Crystal	Case	Functional	Remark	Result
amorphous SiO2 surface with an OH density of 4.1 nm⁻²	reaction O-H* + (O)2Zr(C5H5)(NMe2)* → (O)3Zr(C5H5)* + HNMe2 (later ligand exchange; following O-H* + ZrCp(NMe2)3 → O-Zr(C5H5)(NMe2)2* + HNMe2 and then O-H* + O-Zr(C5H5)(NMe2)2* → (O)2Zr(C5H5)(NMe2)* + HNMe2; the grafted Zr is bonded to two O of the surface), 1.45 nm² supercell	rev-vdW-DF2//r2SCAN+rVV10	r2SCAN+rVV10 missed its lab check on barriers; may be largely strain; one patch of a glass that a learned potential made	reaction barrier 0.17 eV; energy barrier of the reverse surface reaction, from adsorbed products 0.44 eV; overall barrier height, largest energy difference between any state and a later, higher one, counting desorption 0.56 eV
hydrogen-passivated (2×1) reconstruction of the silicon (001) surface, outside the reaction site	reaction CH3* + H* → CH4(g) (recombinative desorption) at the two atoms of one dimer (Si-CH3 and Si-H), 2.36 nm² supercell	HSE06-D3(BJ)//r2SCAN+rVV10	r2SCAN+rVV10 missed its lab check on barriers	reaction barrier 2.90 eV; energy barrier of the reverse surface reaction, from adsorbed products 1.12 eV
H/Si0.5Ge0.5(100)-(2×1) with 1 H on every dimer atom	reaction Si-H* + AlMe3 → Si-AlMe2* + CH4 (ligand exchange on a hydrogen-ended surface), 1.22 nm² supercell	ωB97M-V//r2SCAN+rVV10 with a CCSD(T) cluster correction	not checked against measurements; one random arrangement of the alloy	forward reaction barrier from the adsorbed state 1.23 eV; transition state energy with respect to the isolated reactants 0.67 eV; energy barrier of the reverse surface reaction, from adsorbed products 1.61 eV; overall barrier height, largest energy difference between any state and a later, higher one, counting desorption 1.23 eV
bare TiN(100) slab	reaction RuCp2 → C10H9Ru* + H* (by C-H scission, with the H going to the surface's N; RuCp2 = bis(cyclopentadienyl)ruthenium) at a full inhibitor layer of aniline (bound by aniline → C6H6N* + ½ H2; 4.5 per nm²), surface cell area 1.78 nm²	r2SCAN+rVV10	not checked against measurements; from a constrained structure, not a true saddle; its electronic state is in doubt	transition-state energy relative to the adsorbed state 4.83 eV